Calculated properties

harmonic transition-state theory on r²SCAN+rVV10//rev-vdW-DF2 run on dissociation step *HCOOH → *HCO + *OH on the (321) facet of Mo (remark: the same calculation in rev-vdW-DF2 missed its lab check on barriers) finished: log10 of the forward rate constant in s⁻¹ (200 °C) = 10.7, log10 of the forward rate constant in s⁻¹ (300 °C) = 11.0, log10 of the forward rate constant in s⁻¹ (400 °C) = 11.3, log10 of the backward rate constant in s⁻¹ (300 °C, per site at unit coverages) = -7.0, log10 of the reaction probability per collision from the gas (300 °C) = 0.0
harmonic transition-state theory on RPBE//rev-vdW-DF2 run on the reaction cyclo[C(C)CCC(CC)CHCH]* → cyclo[C(C)CCC(C)CHCH]* + C* on Ru(10-15) finished: log10 of the forward rate constant in s⁻¹ (200 °C) = -3.1, log10 of the forward rate constant in s⁻¹ (300 °C) = -0.3, log10 of the forward rate constant in s⁻¹ (400 °C) = 1.7, log10 of the backward rate constant in s⁻¹ (300 °C, per site at unit coverages) = 0.0
harmonic transition-state theory on r²SCAN+rVV10//rev-vdW-DF2 run on CH3COH* → CH2COH* + H* on Rh(111) (remark: the same calculation in rev-vdW-DF2 missed its lab check on barriers; the slab's lower magnetic state isn't used) finished: log10 of the forward rate constant in s⁻¹ (200 °C) = 8.2, log10 of the forward rate constant in s⁻¹ (300 °C) = 8.9, log10 of the forward rate constant in s⁻¹ (400 °C) = 9.3, log10 of the backward rate constant in s⁻¹ (300 °C, per site at unit coverages) = 7.3